Task: estimate the ωB97M-V//ωB97X-D3(BJ) result for the gas-phase dissociative ionization e⁻ + YCl3(NCMe) → YCl2(NCMe)⁺ + Cl + 2 e⁻ (NCMe: acetonitrile) (remark: not checked against measurements).
Answer: 0 K thermochemical threshold energy 10.87 eV

Task: estimate the transition-state theory on HSE06-D3(BJ)//r2SCAN+rVV10 result for the reaction [C4H4N]* + HfCl4 → Cl* + [C4H4N]HfCl3 at a full inhibitor layer of pyrrole (bound by pyrrole + OH* → C4H4N* + H2O; 3.3 per nm²), less one molecule per cell, on OH-terminated amorphous HfO2 (6.7 OH nm⁻²) (supercell area 1.19 nm², p_gas = 10 Pa) (remark: not checked against measurements; from a constrained structure, not a true saddle; in the adsorbed product the ligand only bridges to the surface; one patch of a glass that a learned potential made; the products lie above the transition state; the separated products may be too high; with estimated vibrations).
Answer: base-10 logarithm of the per-site net rate in s⁻¹ at 150 °C, assuming no competing reactions -9.2, base-10 logarithm of the per-site net rate in s⁻¹ at 250 °C, assuming no competing reactions -3.9 and base-10 logarithm of the per-site net rate in s⁻¹ at 350 °C, assuming no competing reactions -0.3